Computed values

r²SCAN predicts that CuAsSe in Pnma has a net magnetic moment μ of 0.00 Bohr magnetons per atom.